First-principles data

Calculations on Cu2RhIrRe2S8 (space group I-42m) with HSE06 hybrid DFT yield a calculated band gap Eg of 1.11 eV.
With r2SCAN+rVV10, we obtain for MgMnFeS3 (space group P3m1) a density of 3.82 g/cm3, a formation energy with respect to competing phases of 72 meV atom⁻¹ and a cohesive energy of 4.28 eV per atom.
Calculations on LiB2C5N (space group #62) with HSE06 hybrid DFT yield a calculated smallest direct band-gap energy Eg,dir of 1.03 eV.
Calculations on Y2IrGe (space group P21/m) with r2SCAN meta-GGA yield a formation energy of -0.94 eV per atom.
With r2SCAN+rVV10, we obtain for iridium indium boride (Ir3In3B) (space group #189) a V/N of 16.6 A^3/atom.
With r2SCAN+U, we obtain for CaAgCoF6 (space group Pca21) (remark: the magnetic order is undecided) a maximum on-site magnetic moment of 2.63 μ_B, a saturation magnetization of 0.00 T and an energy change from FM to the most stable non-FM ordering of -33 meV per magnetic atom.
Calculations on aluminum zirconium nitride (Al2ZrN3) (space group #186) with r2SCAN meta-GGA yield a V/N of 11.3 A^3/atom.
Calculations on MnScInAlO6 (space group #156) with r2SCAN, by a search for non-collinear orders yield a total magnetization from a noncollinear calculation of 0.00 μB per formula unit.